Within rev-vdW-DF2, monoclinic Ge2HfSe2Te2 (C2/m, no. 12) is found to have a mean distance d_avg of the 6 nearest atoms from the Hf site of 2.803 Å.

HfSn2S4Se2 (Cm) was studied in HSE06+D3, where its mean distance d_avg of the 6 nearest atoms from the Hf site equals 2.576 Å.

HfSnS4 (P2/m) was studied in r2SCAN+rVV10, where its mean distance d_avg of the 6 nearest atoms from the Hf site equals 2.557 Å.

monoclinic Hf5CrN6 (C2/m, no. 12) was studied in DFT (PBEsol) (remark: not the ground state), where its mean distance d_avg of the 6 nearest atoms from the Hf site equals 2.236 Å.

Zr2HfS4Se2 (Cm) was studied in r2SCAN+D3(BJ), where its mean distance d_avg of the 6 nearest atoms from the Hf site equals 2.599 Å.

Within DFT (r2SCAN), monoclinic Sr2HfH8 (C2/m, no. 12) is found to have a mean distance d_avg of the 6 nearest atoms from the Hf site of 2.000 Å.

Within DFT (r2SCAN), Hf3VMoC5 (Cm) is found to have a mean distance d_avg of the 6 nearest atoms from the Hf site of 2.259 Å.

Within r2SCAN+D3(BJ), monoclinic ordered Zr0.5Hf0.5Se2 (P2/m, no. 10) is found to have a mean distance d_avg of the 6 nearest atoms from the Hf site of 2.664 Å.

Within DFT (PBEsol), monoclinic In2MnHf2S6 (C2/m, no. 12) is found to have a mean distance d_avg of the 6 nearest atoms from the Hf site of 2.528 Å.

Within r2SCAN+rVV10, monoclinic HfPt2S6 (C2/m, no. 12) is found to have a mean distance d_avg of the 6 nearest atoms from the Hf site of 2.533 Å.

Within DFT (r2SCAN), monoclinic ScHfFeGe2 (C2/m, no. 12) is found to have a mean distance d_avg of the 6 nearest atoms from the Hf site of 2.843 Å.

Within r2SCAN+rVV10, monoclinic ordered HfPtS1.5Se2.5 (Pm, no. 6) is found to have a mean distance d_avg of the 6 nearest atoms from the Hf site of 2.624 Å.